DFT results

compound; symmetry; functional; result
monoclinic intermetallic VFe2Pd8; C2/m; DFT-r2SCAN; "principal EFG component Vzz at the V site 1.65 ×10²¹ V/m²; vanadium electric field gradient (EFG) asymmetry parameter 0.46; unsigned quadrupole coupling constant (QCC) of V 2.08 MHz; frequency of the uppermost V NQR line 0.436 MHz; principal EFG component Vzz at the Fe site -1.35 ×10²¹ V/m²; iron electric field gradient (EFG) asymmetry parameter 0.29"
orthorhombic CuInZrTeSe2; Cmcm; r²SCAN+rVV10; "principal EFG component Vzz at the Cu site -0.65 ×10²¹ V/m²; copper electric field gradient (EFG) asymmetry parameter 0.98; unsigned quadrupole coupling constant (QCC) of Cu 3.47 MHz; frequency of the uppermost Cu NQR line 2.00 MHz; principal EFG component Vzz at the In site 2.95 ×10²¹ V/m²; indium electric field gradient (EFG) asymmetry parameter 0.38"
trigonal RbPdTeO6; P312; DFT-r2SCAN; "principal EFG component Vzz at the Rb site -7.19 ×10²¹ V/m²; rubidium electric field gradient (EFG) asymmetry parameter 0.00; unsigned quadrupole coupling constant (QCC) of Rb 23.2 MHz; frequency of the uppermost Rb NQR line 11.6 MHz; principal EFG component Vzz at the Te site 5.46 ×10²¹ V/m²; tellurium electric field gradient (EFG) asymmetry parameter 0.00"
monoclinic indium iridium oxide (InIrO4); P2/c; DFT-r2SCAN; "principal EFG component Vzz at the In site -6.62 ×10²¹ V/m²; indium electric field gradient (EFG) asymmetry parameter 0.60; unsigned quadrupole coupling constant (QCC) of In 124 MHz; frequency of the uppermost In NQR line 20.0 MHz"
La2YIn3; P4/mmm; DFT-r2SCAN; "principal EFG component Vzz at the La site -2.70 ×10²¹ V/m²; lanthanum electric field gradient (EFG) asymmetry parameter 0.00; unsigned quadrupole coupling constant (QCC) of La 13.4 MHz; frequency of the uppermost La NQR line 2.88 MHz; principal EFG component Vzz at the Y site 1.72 ×10²¹ V/m²; yttrium electric field gradient (EFG) asymmetry parameter 0.00"
monoclinic Ti2Mn4Ge3C3; C2/c; DFT-r2SCAN; "principal EFG component Vzz at the Ti site -0.87 ×10²¹ V/m²; titanium electric field gradient (EFG) asymmetry parameter 0.76; unsigned quadrupole coupling constant (QCC) of Ti 5.21 MHz; frequency of the uppermost Ti NQR line 1.05 MHz"
monoclinic lanthanum ruthenium silicide (La2Ru2Si); C2/c; DFT-r2SCAN; "principal EFG component Vzz at the La site -19.1 ×10²¹ V/m²; lanthanum electric field gradient (EFG) asymmetry parameter 0.75; unsigned quadrupole coupling constant (QCC) of La 95.1 MHz; frequency of the uppermost La NQR line 19.2 MHz; principal EFG component Vzz at the Ru site 14.1 ×10²¹ V/m²; ruthenium electric field gradient (EFG) asymmetry parameter 0.83"
cubic intermetallic Ba6Sr2RhPt; Fm-3m; DFT-r2SCAN; "principal EFG component Vzz at the Ba site -8.63 ×10²¹ V/m²; barium electric field gradient (EFG) asymmetry parameter 0.00; unsigned quadrupole coupling constant (QCC) of Ba 49.2 MHz; frequency of the uppermost Ba NQR line 24.6 MHz; principal EFG component Vzz at the Sr site 0.00 ×10²¹ V/m²; principal EFG component Vzz at the Rh site 0.00 ×10²¹ V/m²"
monoclinic C4H2N5O6Rb; Pc; r²SCAN+rVV10; "principal EFG component Vzz at the Rb site 2.39 ×10²¹ V/m²; rubidium electric field gradient (EFG) asymmetry parameter 0.43; unsigned quadrupole coupling constant (QCC) of Rb 7.71 MHz; frequency of the uppermost Rb NQR line 3.97 MHz"
hexagonal intermetallic TiWRh6; P-6m2; DFT-r2SCAN; "principal EFG component Vzz at the Ti site -1.10 ×10²¹ V/m²; titanium electric field gradient (EFG) asymmetry parameter 0.00; unsigned quadrupole coupling constant (QCC) of Ti 6.57 MHz; frequency of the uppermost Ti NQR line 1.41 MHz; principal EFG component Vzz at the W site -5.17 ×10²¹ V/m²; tungsten electric field gradient (EFG) asymmetry parameter 0.00"
Tl5PSe4Cl2; Amm2; r²SCAN+rVV10; "principal EFG component Vzz at the P site -0.21 ×10²¹ V/m²; phosphorus electric field gradient (EFG) asymmetry parameter 0.30; principal EFG component Vzz at the Cl site -2.58 ×10²¹ V/m²; chlorine electric field gradient (EFG) asymmetry parameter 0.20; unsigned quadrupole coupling constant (QCC) of Cl 5.10 MHz; frequency of the uppermost Cl NQR line 2.57 MHz"
monoclinic intermetallic CaBi; C2/m; r²SCAN+rVV10; "principal EFG component Vzz at the Ca site 1.12 ×10²¹ V/m²; calcium electric field gradient (EFG) asymmetry parameter 0.08; unsigned quadrupole coupling constant (QCC) of Ca 1.10 MHz; frequency of the uppermost Ca NQR line 0.236 MHz; principal EFG component Vzz at the Bi site 94.7 ×10²¹ V/m²; bismuth electric field gradient (EFG) asymmetry parameter 0.12"
tetragonal AlOF; P41212; DFT-r2SCAN; "principal EFG component Vzz at the Al site 3.05 ×10²¹ V/m²; aluminum electric field gradient (EFG) asymmetry parameter 0.97; unsigned quadrupole coupling constant (QCC) of Al 10.8 MHz; frequency of the uppermost Al NQR line 2.88 MHz; principal EFG component Vzz at the O site -5.55 ×10²¹ V/m²; oxygen electric field gradient (EFG) asymmetry parameter 0.18"
monoclinic silver bismuth niobium oxide (AgBi2NbO6); P21/c; DFT-r2SCAN; "principal EFG component Vzz at the Ag site 18.2 ×10²¹ V/m²; silver electric field gradient (EFG) asymmetry parameter 0.96; principal EFG component Vzz at the Bi site -46.3 ×10²¹ V/m²; bismuth electric field gradient (EFG) asymmetry parameter 0.26; unsigned quadrupole coupling constant (QCC) of Bi 472 MHz; frequency of the uppermost Bi NQR line 78.2 MHz"
Hf3Ti2In4; C2/m; DFT-r2SCAN; "principal EFG component Vzz at the Ti site -3.64 ×10²¹ V/m²; titanium electric field gradient (EFG) asymmetry parameter 0.87; unsigned quadrupole coupling constant (QCC) of Ti 21.8 MHz; frequency of the uppermost Ti NQR line 4.28 MHz"
monoclinic silver titanium fluoride (Ag3TiF9); Cc; DFT-r2SCAN; "principal EFG component Vzz at the Ti site 2.26 ×10²¹ V/m²; titanium electric field gradient (EFG) asymmetry parameter 0.25; unsigned quadrupole coupling constant (QCC) of Ti 13.5 MHz; frequency of the uppermost Ti NQR line 2.87 MHz"
monoclinic Pb2VO2(SeO3)2Cl; P21; DFT-r2SCAN; "principal EFG component Vzz at the V site -6.01 ×10²¹ V/m²; vanadium electric field gradient (EFG) asymmetry parameter 0.68; unsigned quadrupole coupling constant (QCC) of V 7.55 MHz; frequency of the uppermost V NQR line 1.54 MHz; principal EFG component Vzz at the Cl site -1.76 ×10²¹ V/m²; chlorine electric field gradient (EFG) asymmetry parameter 0.20"
tetragonal thallium magnesium fluoride (Tl2MgF4); I4/mmm; DFT-r2SCAN; "principal EFG component Vzz at the Tl site 3.58 ×10²¹ V/m²; thallium electric field gradient (EFG) asymmetry parameter 0.00; principal EFG component Vzz at the Mg site -0.71 ×10²¹ V/m²; magnesium electric field gradient (EFG) asymmetry parameter 0.00; unsigned quadrupole coupling constant (QCC) of Mg 3.39 MHz; frequency of the uppermost Mg NQR line 1.02 MHz"
orthorhombic intermetallic Fe3Co; Imma; DFT-r2SCAN; "principal EFG component Vzz at the Co site -1.53 ×10²¹ V/m²; cobalt electric field gradient (EFG) asymmetry parameter 0.19; unsigned quadrupole coupling constant (QCC) of Co 15.5 MHz; frequency of the uppermost Co NQR line 3.31 MHz"
monoclinic Zr6C2NS3; C2/m; DFT-r2SCAN; "principal EFG component Vzz at the C site 0.27 ×10²¹ V/m²; carbon electric field gradient (EFG) asymmetry parameter 0.00; principal EFG component Vzz at the N site 0.34 ×10²¹ V/m²; nitrogen electric field gradient (EFG) asymmetry parameter 0.07; unsigned quadrupole coupling constant (QCC) of N 0.168 MHz; frequency of the uppermost N NQR line 0.129 MHz"
orthorhombic scandium indium tin nitride (Sc4InSnN); Cmcm; DFT-r2SCAN; "principal EFG component Vzz at the In site -2.13 ×10²¹ V/m²; indium electric field gradient (EFG) asymmetry parameter 0.01; unsigned quadrupole coupling constant (QCC) of In 39.8 MHz; frequency of the uppermost In NQR line 6.64 MHz; principal EFG component Vzz at the Sn site -4.00 ×10²¹ V/m²; tin electric field gradient (EFG) asymmetry parameter 0.02"
CsKIn2I8; R-3; r²SCAN+rVV10; "principal EFG component Vzz at the Cs site -2.42 ×10²¹ V/m²; cesium electric field gradient (EFG) asymmetry parameter 0.00; unsigned quadrupole coupling constant (QCC) of Cs 0.201 MHz; frequency of the uppermost Cs NQR line 0.043 MHz; principal EFG component Vzz at the K site -0.081 ×10²¹ V/m²; potassium electric field gradient (EFG) asymmetry parameter 0.00"
tetragonal lanthanum iridium oxide (La2IrO5); I4/m; DFT-r2SCAN; "principal EFG component Vzz at the La site -5.32 ×10²¹ V/m²; lanthanum electric field gradient (EFG) asymmetry parameter 0.48; unsigned quadrupole coupling constant (QCC) of La 26.5 MHz; frequency of the uppermost La NQR line 5.55 MHz"
orthorhombic nickel uranium sulfide (NiUS3); Pnma; DFT-r2SCAN; "principal EFG component Vzz at the Ni site -12.3 ×10²¹ V/m²; nickel electric field gradient (EFG) asymmetry parameter 0.16; unsigned quadrupole coupling constant (QCC) of Ni 48.1 MHz; frequency of the uppermost Ni NQR line 24.1 MHz"
monoclinic barium strontium aluminum phosphide (BaSr2Al2P4); C2/m; r²SCAN+rVV10; "principal EFG component Vzz at the Ba site -12.7 ×10²¹ V/m²; barium electric field gradient (EFG) asymmetry parameter 0.95; unsigned quadrupole coupling constant (QCC) of Ba 72.2 MHz; frequency of the uppermost Ba NQR line 41.2 MHz; principal EFG component Vzz at the Sr site 5.70 ×10²¹ V/m²; strontium electric field gradient (EFG) asymmetry parameter 0.29"
monoclinic potassium barium plutonium oxide (K3Ba2PuO6); C2/m; r²SCAN+U; "principal EFG component Vzz at the Ba site 18.2 ×10²¹ V/m²; barium electric field gradient (EFG) asymmetry parameter 0.12; unsigned quadrupole coupling constant (QCC) of Ba 104 MHz; frequency of the uppermost Ba NQR line 52.0 MHz"
tetragonal tantalum iron boride (Ta2FeB2); P4/mbm; DFT-r2SCAN; "principal EFG component Vzz at the Ta site -5.40 ×10²¹ V/m²; tantalum electric field gradient (EFG) asymmetry parameter 0.49; unsigned quadrupole coupling constant (QCC) of Ta 414 MHz; frequency of the uppermost Ta NQR line 86.5 MHz; principal EFG component Vzz at the Fe site -0.69 ×10²¹ V/m²; iron electric field gradient (EFG) asymmetry parameter 0.00"
Rb2AgBiCl6; I4/m; r²SCAN+rVV10; "principal EFG component Vzz at the Bi site 0.32 ×10²¹ V/m²; bismuth electric field gradient (EFG) asymmetry parameter 0.01; unsigned quadrupole coupling constant (QCC) of Bi 3.23 MHz; frequency of the uppermost Bi NQR line 0.539 MHz"
orthorhombic KMnPO4·H2O; Pmn21; r²SCAN+U; "principal EFG component Vzz at the P site -2.67 ×10²¹ V/m²; phosphorus electric field gradient (EFG) asymmetry parameter 0.68"
monoclinic lead manganese plutonium oxide (Pb2MnPuO6); C2/m; r²SCAN+U; "principal EFG component Vzz at the Pb site -7.92 ×10²¹ V/m²; lead electric field gradient (EFG) asymmetry parameter 0.45; principal EFG component Vzz at the Mn site 2.82 ×10²¹ V/m²; manganese electric field gradient (EFG) asymmetry parameter 0.17; unsigned quadrupole coupling constant (QCC) of Mn 22.5 MHz; frequency of the uppermost Mn NQR line 6.71 MHz"
Ir4PdIn5; P4/mmm; DFT-r2SCAN; "principal EFG component Vzz at the Pd site 3.50 ×10²¹ V/m²; palladium electric field gradient (EFG) asymmetry parameter 0.00; unsigned quadrupole coupling constant (QCC) of Pd 55.8 MHz; frequency of the uppermost Pd NQR line 16.7 MHz"
Eu2SiN3; Cmce; DFT-r2SCAN; "principal EFG component Vzz at the Si site -1.51 ×10²¹ V/m²; silicon electric field gradient (EFG) asymmetry parameter 0.86"